Computed values

24R-SiC in R3m, Ni on Si's site, site 3a at 0 0 0.71 by DFT-HSE06 => trap level Et − Ev (+/0) 0.47 eV, trap depth Ec − Et (+/0) 2.14 eV, trap level Et − Ev (0/−) 1.11 eV, trap depth Ec − Et (0/−) 1.50 eV, trap level Et − Ev (−/2−) 2.46 eV, trap depth Ec − Et (−/2−) 0.15 eV
zinc-blende Si0.5Ge0.5, Sb–P defect pair (Sb_{Si}–P_{Si}), long-range-ordered alloy by DFT-HSE06 => spin magnetic moment in the +2 charge state 0 μB, spin magnetic moment in the +1 charge state 1 μB
Ba4YSbO8(1 0 1) in Cmmm, no. 65, terminated by O over Ba4YSbO6, from the bulk band edges by DFT-r2SCAN => valence band maximum below the vacuum level 3.99 eV
Ba3(BO3)As in P63/mmc, no. 194, O on the As site, under the most favorable growth conditions for the defect by r2SCAN with HSE06 band edges => defect formation energy ΔHD,q (q = +1, EF = EV) 0.42 eV, defect formation energy ΔHD,q (q = 0, EF = EV) 1.68 eV, defect formation energy ΔHD,q (q = -1, EF = EV) 3.68 eV